Computed values

GGA-PBEsol gives Ga<sub>3</sub>InN<sub>4</sub> (Pmm2) a formation energy of -0.4 eV/atom. TPSS predicts that NbHf<sub>2</sub>N<sub>2</sub> (R3m) (remark: doubtful: it includes the strain energy of another functional's geometry) has a formation energy of -1.2 eV/atom. MACE-MPA-0 (machine-learned potential) predicts that AgCu<sub>2</sub>Ru<sub>3</sub> (P3m1) has a formation energy of 0.3 eV/atom. vdW-DF3-opt2 gives PdLaP (P6<sub>3</sub>/mmc) a formation energy of -1.3 eV/atom. PBEsol+D3(BJ) predicts that PbLa2SnO6 (R3) (remark: doubtful: it includes the strain energy of another functional's geometry) has a formation energy of -2.5 eV/atom. rev-vdW-DF2 gives AuGaTe2 (I-42d) a formation energy of -0.2 eV/atom. HSE06 gives PbZnS2 (R-3m) a formation energy of -0.5 eV/atom. mBEEF gives ZnAlSbS (R3m) a formation energy of -0.5 eV/atom. r²SCAN predicts that NbSO (Pm) (remark: doubtful: it includes the strain energy of another functional's geometry) has a formation energy of -1.8 eV/atom. MS2 gives Sn<sub>4</sub>Ag<sub>4</sub>CaBa<sub>3</sub> (C2) (remark: doubtful: it includes the strain energy of another functional's geometry) a formation energy of -0.5 eV/atom. LDA predicts that TaMoN (P4/nmm) has a formation energy of -1.1 eV/atom. GGA-PBEsol predicts that Zn<sub>3</sub>Ca<sub>2</sub>Se<sub>5</sub> (R3m) has a formation energy of -1.0 eV/atom. HSE06+D3(BJ) gives Sn<sub>2</sub>TiS<sub>3</sub>Se<sub>3</sub> (P3m1) (remark: doubtful: it includes the strain energy of another functional's geometry) a formation energy of -0.8 eV/atom. LDA predicts that BeSr<sub>2</sub>Sb<sub>2</sub> (Cmc2<sub>1</sub>) (remark: doubtful: it includes the strain energy of another functional's geometry) has a formation energy of -0.7 eV/atom. LDA gives ZnAlSbTe (R3m) a formation energy of -0.2 eV/atom. SCAN gives RhNi2AgAl4 (P4/mmm) a formation energy of -0.7 eV/atom. PET-MAD-S 1.6 (machine-learned potential) predicts that Cu<sub>2</sub>PdY<sub>3</sub> (P4/mmm) has a formation energy of -0.5 eV/atom. GGA-PBEsol predicts that Y2Zn6Ga (P-3m1) has a formation energy of -0.4 eV/atom. PET-MAD-S 1.6 (machine-learned potential) gives AlNb (Cmmm) a formation energy of -0.3 eV/atom. HSE06 gives Al<sub>2</sub>Ag<sub>6</sub>Ca<sub>3</sub>Sr (R3m) a formation energy of -0.3 eV/atom. r²SCAN predicts that Ag<sub>3</sub>Pt<sub>2</sub>La (P6/mmm) has a formation energy of -0.5 eV/atom. OFR2 predicts that In2IBr (C2/m) (remark: doubtful: it includes the strain energy of another functional's geometry) has a formation energy of -0.7 eV/atom. MACE-MPA-0 (machine-learned potential) gives AlCuSiO<sub>4</sub> (Imma) a formation energy of -2.2 eV/atom. PET-OMat-S (machine-learned potential) predicts that AlAu<sub>2</sub>Zn (P4/mmm) (remark: doubtful: it relaxed to a cell whose proportions differ from the given one's by over 8%) has a formation energy of -0.3 eV/atom.